Al5As4Sb in Imm2 / PBEsol+D3 / calculated band gap 0.85 eV